Simulation summary

Crystal  Symmetry  Functional  Lightness (L*)  a* value  b*  Colour coordinate C* (CIELAB)
YNi3Ga2  P6/mmm, No. 191  r²SCAN  81  3  13  13
Zr2Pd9In  I4mm, No. 107  r²SCAN  82  -2  0.00  2
SrNi2Si  Pmmn  r²SCAN  78  1  7  7
Ta3Mo2Fe  P4/mmm, No. 123  r²SCAN  79  -1  2  3
Y3Ga3AlGe2  P-62m  r²SCAN  80  2  0.00  2
Ti2Ni3Ir3  Pmmm, No. 47  r²SCAN  84  -1  0.00  1
Li3NdBi2  P-3m1, No. 164  r²SCAN  70  5  -3  5
SrMgNiGe2  I-4m2, No. 119  r²SCAN  75  -8  1  8
La3PtAg2  Cmmm, No. 65  r²SCAN  77  -8  6  11
BaSrCu2Ge2  P-3m1  r²SCAN  81  -6  17  18
Ta2Se  C2/m, No. 12  r²SCAN  76  0.00  3  3
Y6AuZn2  Immm  r²SCAN  80  0.00  5  5
CuInO3  R3m, No. 160  r²SCAN  59  -2  -3  4
Sc4BiAs2  Cmcm, No. 63  r²SCAN  71  -3  1  3
Sc3Ir7Si4  C2/m  r²SCAN  76  0.00  1  1
B11 ZrAg  P4/nmm, No. 129  r²SCAN  80  3  -7  8